monoclinic PbAc2NiO6 in C2/m, monoclinic by r²SCAN+U shifted to the HSE06 gap => RI at 589 nm (vibration direction 38° from a) 2.27, refractive index at 589 nm in a direction 38° from the b axis 2.28, n(589 nm) at 19° from c 2.32
monoclinic Na2UZrN4 in P2/m, monoclinic by r²SCAN shifted to the HSE06 gap => RI at 589 nm (close to the ab-plane normal) 2.32, refractive index n along [010] at λ = 589 nm 2.92, RI at 589 nm (vibration direction 3° from a) 3.10
Ba3ZnB5O10(PO4) in Pmn21 by r²SCAN shifted to the HSE06 gap => refractive index na at 589 nm 1.70, refractive index n along [010] at λ = 589 nm 1.69, refractive index along the c axis at 589 nm 1.67
triclinic C10H14DyN3O10 in P-1, triclinic by r²SCAN+rVV10 shifted to the HSE06 gap => refractive index at 589 nm in a direction 30° from the b axis 1.61, RI at 589 nm (vibration direction 34° from a) 1.72, n(589 nm) at 6° from c 1.77
monoclinic Na2ScInSe4 in P2/m, monoclinic by r²SCAN shifted to the HSE06 gap => RI at 589 nm (close to the ab-plane normal) 2.65, refractive index n along [010] at λ = 589 nm 3.00, RI at 589 nm (vibration direction 6° from a) 3.11
Ag2PbCl4 in C2/m by r²SCAN+rVV10 shifted to the HSE06 gap => RI (589 nm, ⊥ bc plane) 2.00, refractive index n along [010] at λ = 589 nm 2.07, refractive index along the c axis at 589 nm 2.09
hexagonal Ba3CaFe2O9 in P63/mmc, hexagonal by r²SCAN+U shifted to the HSE06 gap => ordinary refractive index at 589 nm 2.47, refractive index along the c axis at 589 nm 2.61
orthorhombic MgZrN2 in Pnma, orthorhombic by r²SCAN shifted to the HSE06 gap => refractive index na at 589 nm 2.53, refractive index n along [010] at λ = 589 nm 2.65, refractive index along the c axis at 589 nm 2.50
monoclinic Sr2Ga2SiO7 in P21, monoclinic by r²SCAN shifted to the HSE06 gap => refractive index n along [010] at λ = 589 nm 1.71, RI at 589 nm (close to the ab-plane normal) 1.71, RI at 589 nm (vibration direction 6° from a) 1.73
CsWH2Cl8 in P-1 by r²SCAN+U+rVV10 shifted to the HSE06 gap => RI at 589 nm (vibration direction 47° from a) 2.10, RI at 589 nm (vibration direction 51° from a) 2.17, refractive index at 589 nm in a direction 43° from the b axis 2.25
monoclinic CuFeAlO4 in P21, monoclinic by r²SCAN+U shifted to the HSE06 gap => refractive index n along [010] at λ = 589 nm 2.10, n(589 nm) at 10° from c 2.14, refractive index at 589 nm nearly normal to the bc plane 2.21
triclinic Dy2Te5O13 in P-1, triclinic by r²SCAN+rVV10 shifted to the HSE06 gap => n(589 nm) at 40° from c 2.11, refractive index at 589 nm in a direction 15° from the b axis 2.14, RI at 589 nm (vibration direction 38° from a) 2.18
Cd5(BO3)3Cl in Cm by r²SCAN shifted to the HSE06 gap => n(589 nm) at 13° from c 1.83, refractive index n along [010] at λ = 589 nm 1.87, RI at 589 nm (vibration direction 22° from a) 1.90
K2Co3Se4 in Fmmm by r²SCAN shifted to the HSE06 gap => refractive index na at 589 nm 3.35, refractive index n along [010] at λ = 589 nm 3.32, refractive index along the c axis at 589 nm 2.84
monoclinic GaAsO3 in Cm, monoclinic by r²SCAN shifted to the HSE06 gap => RI at 589 nm (vibration direction 30° from a) 1.93, n(589 nm) at 34° from c 1.97, refractive index n along [010] at λ = 589 nm 1.97
orthorhombic BiCdSe2Br in Pnma, orthorhombic by r²SCAN shifted to the HSE06 gap+SOC => refractive index na at 589 nm 3.66, refractive index n along [010] at λ = 589 nm 4.92, refractive index along the c axis at 589 nm 3.99
monoclinic LuCu2O4 in C2/c, monoclinic by r²SCAN shifted to the HSE06 gap => n(589 nm) at 61° from c 3.25, RI at 589 nm (vibration direction 17° from a) 3.83, refractive index n along [010] at λ = 589 nm 4.02
monoclinic SrPt4P6 in C2/c, monoclinic by r²SCAN shifted to the HSE06 gap => RI at 589 nm (vibration direction 39° from a) 4.54, refractive index n along [010] at λ = 589 nm 4.67, n(589 nm) at 40° from c 4.79
Na2InAlTe4 in I-4 by r²SCAN+rVV10 shifted to the HSE06 gap => ordinary refractive index at 589 nm 2.68, refractive index along the c axis at 589 nm 2.62
triclinic C14H12F2N2O3 in P-1, triclinic by r²SCAN+rVV10 shifted to the HSE06 gap => refractive index at 589 nm in a direction 51° from the b axis 1.63, RI at 589 nm (vibration direction 51° from a) 1.77, n(589 nm) at 41° from c 1.93
triclinic C18H22Cl4N6O4Pt in P-1, triclinic by r²SCAN+rVV10 shifted to the HSE06 gap => refractive index at 589 nm nearly normal to the bc plane 1.68, refractive index at 589 nm in a direction 49° from the b axis 1.94, n(589 nm) at 32° from c 2.03
monoclinic Ra2OAtF in C2/m, monoclinic by r²SCAN shifted to the HSE06 gap+SOC => n(589 nm) at 24° from c 1.95, refractive index n along [010] at λ = 589 nm 1.99, RI at 589 nm (vibration direction 53° from a) 2.00
RbCuCdSe2 in Cmme by r²SCAN+rVV10 shifted to the HSE06 gap => refractive index na at 589 nm 2.39, refractive index n along [010] at λ = 589 nm 2.40, refractive index along the c axis at 589 nm 2.38
triclinic Li3Ni4FeO8 in P-1, triclinic by r²SCAN+U shifted to the HSE06 gap => n(589 nm) at 44° from c 2.52, refractive index at 589 nm in a direction 49° from the b axis 2.68, RI at 589 nm (vibration direction 22° from a) 2.79